Computed values

According to r²SCAN+U, Rb2Pu2O5 in P4/mmm has a nearest neighbours (Pu–O) of 2.15 Å and a nearest neighbours (Rb–O) of 2.99 Å. According to r²SCAN+rVV10, Fr₂AgBiI₆ in Fm-3m, #225 has a nearest neighbours (Ag–I) of 2.96 Å, a nearest neighbours (Bi–I) of 3.06 Å and a nearest neighbours (Fr–I) of 4.26 Å. At the DFT-r2SCAN level, MgRhF₆ in R-3, #148 shows a nearest neighbours (Rh–F) of 1.91 Å and a nearest neighbours (Mg–F) of 1.99 Å. At the DFT-r2SCAN level, La₅Ir₂Ge in I4/mcm, #140 shows a nearest neighbours (La–Ir) of 2.95 Å and a nearest neighbours (La–Ge) of 3.38 Å. According to DFT-r2SCAN, Na3AsS3 in P213 has a nearest neighbours (As–S) of 2.26 Å and a nearest neighbours (Na–S) of 2.83 Å. At the DFT-r2SCAN level, CeNi₁₂B₆ in Cmc2₁, #36 shows a nearest neighbours (Ni–B) of 1.98 Å and a nearest neighbours (Ce–Ni) of 3.03 Å. According to DFT-r2SCAN, HfTi₂Pt₄Sb₄ in I-42m, #121 has a nearest neighbours (Pt–Sb) of 2.64 Å, a nearest neighbours (Ti–Pt) of 2.64 Å and a nearest neighbours (Hf–Pt) of 2.66 Å. According to DFT-r2SCAN, V₅Ru₆Ge in P2/m, #10 has a nearest neighbours (V–Ru) of 2.53 Å and a nearest neighbours (Ru–Ge) of 2.54 Å. At the DFT-r2SCAN level, Mg₈NiRh₂ in C2/m, #12 shows a nearest neighbours (Mg–Rh) of 2.66 Å and a nearest neighbours (Mg–Ni) of 2.70 Å. According to DFT-r2SCAN, LaMg₂NbN₄ in Pmn2₁, #31 has a nearest neighbours (Nb–N) of 1.94 Å, a nearest neighbours (Mg–N) of 2.08 Å and a nearest neighbours (La–N) of 2.38 Å. At the DFT-r2SCAN level, MgZr₄Pd₅ in P4/mmm, #123 shows a nearest neighbours (Mg–Pd) of 2.81 Å and a nearest neighbours (Zr–Pd) of 2.84 Å. At the DFT-r2SCAN level, LaNi₄Ag in P-6m2, #187 shows a nearest neighbours (Ni–Ni) of 2.44 Å, a nearest neighbours (Ni–Ag) of 2.55 Å and a nearest neighbours (La–Ag) of 2.97 Å. According to DFT-r2SCAN, TaMnB in Pmma, #51 has a nearest neighbours (B–B) of 1.91 Å, a nearest neighbours (Mn–B) of 2.15 Å and a nearest neighbours (Ta–B) of 2.38 Å. At the DFT-r2SCAN level, VPd6Au in P4/mmm shows a nearest neighbours (Pd–Pd) of 2.70 Å, a nearest neighbours (V–Pd) of 2.70 Å and a nearest neighbours (Pd–Au) of 2.76 Å. According to DFT-r2SCAN, SrAgO₂ in C2/m, #12 has a nearest neighbours (Ag–O) of 2.05 Å and a nearest neighbours (Sr–O) of 2.50 Å. At the DFT-r2SCAN level, Li₂Sc(HPO₄)(PO₄) in P2₁, #4 shows a nearest neighbours (H–O) of 1.04 Å, a nearest neighbours (P–O) of 1.52 Å, a nearest neighbours (Li–O) of 1.94 Å and a nearest neighbours (Sc–O) of 2.05 Å.